Formula	Space group	Theory	Remark	Result
Sc₄RhGa₃	P4/mmm	r2SCAN meta-GGA	-	worst-axis ρ_0λ 27.5 ×10⁻¹⁶ Ω m²
Rh3In2S2	R-3m	r2SCAN meta-GGA	metallic, and in good metals electrons carry most of the heat	Wiedemann–Franz electronic thermal conductivity at room temperature 12 W/(m K); K/G 1.99; longitudinal acoustic velocity 4.82 km s⁻¹; transverse acoustic velocity 2.64 km s⁻¹; Debye sound velocity v_D 2.95 km s⁻¹; Debye temperature 336 K; minimum phonon thermal conductivity 0.83 W/(m K)